Simulation summary

Crystal, Symmetry, Case, Functional, Remark, Result
CsRbPdH4, P-4n2, -, BLYP, -, atomic volume 25 Å^3/atom
SrCuO2 (100) surface, Cmcm, 8.9 Å thick film, r2SCAN, -, workfunction 2.8 eV
InBiS, C2/m, -, rVV10, -, lowest optical-branch frequency at the BZ center (negative for an imaginary mode) 37.02 cm-1
K2NaNbSe4, I-42m, "(100) surface, 15.9 Å film", r2SCAN, "doubtful: the cells may differ in a second way, such as a distortion that only some of them made, so their differences needn't come from the stated change", calculated E_g (direct) 1.937 eV
InAl3As2Sb2, P3m1, "Ge_As defect (next to 4 Al), 1 of 8 replaced", r2SCAN, -, calculated largest energy gap near the Fermi level 0.648 eV; calculated energy separation between the highest filled and lowest empty states 0.000 eV
Co3Ni3GeSi5, Pmm2, -, revTPSS, -, magnetic moment per atom 0.1 μB per atom
CaAg2AlS4, I-42m, -, r2SCAN, -, a 6.833 Å; c-axis lattice parameter 7.135 Å
Lu3Au5, P-62m, -, HSE06, -, DOS near E_F (about ±0.4 eV) 0.400 states/eV per atom
Nb3C2, C2/m, -, PBEsol, -, a 5.444 Å; lattice constant b 3.142 Å; c-axis lattice parameter 7.650 Å; ρ_calc 7.916 g/cm^3; mean nearest-neighbour distance 2.171 Å; mean separation ⟨d⟩ between niobium and its 3 closest neighbors 2.184 Å
Y2Sc3In3N8, C2/m, "Ge substituting for N (site 3 of 5), 1 in 16", r²SCAN0, -, cell spin magnetic moment 1 μB; maximum atom-resolved spin moment 0.364 μB
AsOF, P2_1, "Se_O defect, dopant: Se, 25%", HSE06+D3(BJ), -, calculated largest energy gap near the Fermi level 3.876 eV; calculated energy separation between the highest filled and lowest empty states 3.876 eV
MgTi3C, Pm-3m, "Ag_Mg defect, 1 of 7 replaced", LDA, doubtful: it includes the strain energy of another functional's geometry, ΔE_sub -0.3 eV
Ba2Pt2Al (11-20) surface, R-3m, 6.5 Å thick film, r²SCAN+SOC, doubtful, DOS near E_F (about ±0.2 eV) 0.649 states/eV per atom
WPt5 (100) surface, Cmmm, 5.8 Å thick film, WC, -, workfunction 5.2 eV
TiS, P63/mmc, "B substituting for S, 1 in 18", r2SCAN, -, "a 3.275 Å; c-axis lattice parameter 6.347 Å; doped-site bond distance d_avg, averaged over the 6 nearest neighbours 2.331 Å; relative change in volume per atom -0.590 %"
KInS (001) surface, Cmcm, 6.0 Å thick film, LDA, doubtful: it includes the strain energy of another functional's geometry, surface formation energy 0.3 J/m²